Calculated properties

Compound; Space group; System; observed; Theory; Remark; Result
TeO3; R-3c; Ru substituting for Te, 1 in 8; -; TASK; -; "net spin moment of the cell 2.001 μB; largest spin moment on one atom 1.381 μB"
YTaN2O; Pnma, No. 62; (100) slab, d_slab = 8.5 Å; -; HISS+SOC; -; ionization energy 6.32 eV
MnPt2Cu5; Pbam, No. 55; neutral platinum-on-manganese antisite, supercell size: 32 atoms; -; DFT (r2SCAN); -; "density of states within about 0.4 eV of the Fermi level 0.354 states/eV per atom; spin polarisation near the Fermi level -0.83 %; net spin moment of the cell 4.443 μB; largest spin moment on one atom 4.096 μB"
Cd5SSeTe3; Cm; (010) surface, 6.7 Å film; -; DFT-PBEsol; -; surface energy 0.31 J/m2
CuGa2AsTe2; I-4m2, No. 119; (100) slab, d_slab = 8.3 Å; -; HSE12s; -; ionization energy 4.55 eV
KAuCl2; C2/m; (100) surface, 12.2 Å film; -; GAM; -; electron affinity 2.88 eV
ZrNbNO3; P2_1, No. 4; neutral vacant oxygen site (next to 1 Nb and 2 Zr), 24-atom host supercell, chemical potentials taken from the elemental phases; -; DFT-PBEsol; -; defect formation energy 5.37 eV
Cd4S3Se; Pm, No. 6; neutral vacant selenium site, 32-atom host supercell, chemical potentials taken from the elemental phases; -; rev-vdW-DF2; doubtful: it includes the strain energy of another functional's geometry; defect formation energy 2.36 eV
CdGa2SiO6; P-3m1, No. 164; neutral silicon-on-gallium antisite, 40-atom host supercell, chemical potentials taken from the elemental phases; -; hybrid DFT (HSE06); doubtful: it includes the strain energy of another functional's geometry; defect formation energy -1.05 eV
Ba8Ca; I4/mmm, No. 139; -; -; DFT-PBEsol; -; lowest optical phonon at the zone centre (negative if imaginary) 42.40 cm⁻¹
2H-WSe2; P63/mmc; Te substituting for W, 1 in 8; -; DFT (LDA); -; theoretical gap between filled and empty levels 0.020 eV
PdBiSe; P213; -; band gap 0 eV (a metal, no gap); hybrid DFT (HSE06); -; theoretical band gap 0.00 eV
In2TeSe; R-3m, No. 166; neutral selenium-on-indium antisite, 28-atom host supercell, chemical potentials taken from the elemental phases; -; DFT-PBEsol; -; defect formation energy 0.85 eV
Rb2Se5; C2/m; (010) surface, 12.7 Å film; -; WC; -; ionization energy 4.32 eV
Ta7NbN8; P-6m2; -; -; DFT (r2SCAN); -; volume 10.6 Å³/atom
FePt2Ni; P4/mmm, No. 123; germanium-for-iron substitution, 1 of 8 replaced; -; DFT (r2SCAN); -; "lattice constant a 3.863 Å; lattice constant c 3.637 Å; mean distance from the doped site to its 12 nearest neighbours 2.705 Å; change in volume per atom 0.270 %"